Calculated properties

We ran r²SCAN on triclinic AlBiV2O8 in P-1 and found that its calculated VBM–CBM gap is 2.18 eV.

When Sb_{Mo} in D019 MoCo3 in P6_3/mmc (1 in 6) is calculated with r²SCAN, the a is 5.078 Å, the lattice constant c is 4.112 Å, the average distance from the dopant site to its 12 nearest neighbors is 2.580 Å and the lattice volume change on a per-atom basis is 1.178 %.